DFT results

Formula	System	Theory	Remark	Result
film of cubic ZrN(100) on orthorhombic YF$_3$(010)	-	r2SCAN+rVV10 with HSE06 band edges	this method failed a lab check: a barrier's change between two metals on one substrate	E$_c$ − E$_F$ at the interface 1.88 eV; E$_F$ − E$_v$ at the interface 8.43 eV
Ru(11$\bar{2}$0)/1L SnS junction	-	r2SCAN+rVV10 with HSE06 band edges	the sheet didn't stay whole; this method failed a lab check: a barrier's change between two contacts, against spectra	E$_c$ − E$_F$ at the interface 0.688 eV; E$_F$ − E$_v$ at the interface 1.45 eV
Au3Cu on AlAs(001)	-	r2SCAN meta-GGA	-	interface energy 0.49 J/m^2
substitutional B at the SiO$_2$/Si(111) interface, Si site, graded interface model	1.95×10¹⁴ cm⁻²	HSE06 hybrid DFT	a nearly equal site gives another shift; an idealized interface; this method failed its lab check	solute segregation energy ΔE$_{seg}$ referenced to a bulk-like site in Si -0.11 eV
monoclinic As$_2$Te$_3$(001)/orthorhombic BaCu$_2$Se$_2$(101)	-	r2SCAN+rVV10	-	ideal work of separation (W$_{sep}$) 0.65 J/m^2; minimum atom–atom distance between film and substrate 2.33 Å; interfacial dipole shift -0.08 eV
Ir$_2$Si/Si(110) Schottky contact, with interfacial Sc	-	r2SCAN with HSE06 band edges	this method failed its lab check	E$_c$ − E$_F$ at the interface 0.76 eV; E$_F$ − E$_v$ at the interface 0.36 eV
Fd-3m Ge(100) on F-43m HoNiSb(100)	-	r2SCAN+rVV10	-	ideal work of separation (W$_{sep}$) 1.82 J/m^2; minimum atom–atom distance between film and substrate 2.22 Å; interfacial dipole shift 0.73 eV
rhombohedral Sb(0001)/cubic InAs(111)A	-	r2SCAN+rVV10	-	minimum atom–atom distance between film and substrate 2.99 Å; interfacial dipole shift -0.07 eV
cubic ZnSe(110) deposited on tetragonal InGaP$_2$(100) [zincblende (110)]	-	r2SCAN+rVV10	not checked against measurements	valence band step from InGaP$_2$ to ZnSe -0.48 eV; conduction band step from InGaP$_2$ to ZnSe -0.08 eV
orthorhombic RbO(001) deposited on orthorhombic PbZrO$_3$(001)	-	r2SCAN+rVV10 with HSE06 band edges	-	valence band step from PbZrO$_3$ to RbO 3.07 eV; conduction band step from PbZrO$_3$ to RbO 3.04 eV
orthorhombic AlInN$_2$(010) [wurtzite (10-10)]/rhombohedral NaInS$_2$(10$\bar{1}$4)	-	r2SCAN+rVV10	-	ideal work of separation (W$_{sep}$) 0.90 J/m^2; minimum atom–atom distance between film and substrate 2.23 Å; interfacial dipole shift 0.22 eV
Pb substituting for Ge at the interface between GaAs and the Ge(110) substrate	1.46×10¹⁴ cm⁻²	HSE06 hybrid DFT	-	energy of the substitutional solute deep inside the Ge region, relative to the primary interface site 0.09 eV; E(Ge site, 2nd atomic layer of Ge) − E(main interface site) 0.07 eV; energy of the substitutional solute in the first atomic layer on the Ge side, relative to the primary interface site 0.00 eV
monoclinic InGa$_3$N$_4$(010) [wurtzite (11-20)] deposited on TiO$_2$(112) [I4$_1$/amd]	-	r2SCAN+rVV10 with HSE06 band edges	-	valence band step from TiO$_2$ to InGa$_3$N$_4$ 1.42 eV; conduction band step from TiO$_2$ to InGa$_3$N$_4$ 0.02 eV
NiGe/InAlAs$_2$(110) Schottky contact	-	r2SCAN meta-GGA	-	interface energy 1.00 J/m^2
C in place of Si at the interface of CoSi2(111) on Si(111), type B	0.65×10¹⁴ per cm²	r2SCAN meta-GGA	another sort of site lies lower; a nearly equal site gives another shift; an idealized interface; this method failed its lab check	dopant-induced shift of the electron Schottky barrier -0.01 eV
P-62m Pd2Si(11-21) on Pnma NdRhO3(011)	-	r2SCAN+rVV10	-	minimum atom–atom distance between film and substrate 1.64 Å; interfacial dipole shift 1.54 eV